{"compound": "RuAl₂", "space_group": "Pnma, orthorhombic", "method": "TASK", "average DOS within approximately ±0.4 eV of the Fermi level [states/eV per atom]": 0.335}